Within LDA, a two-dimensional crystal of BiSbSeTe2 is found to have an electron affinity of 4.62 eV.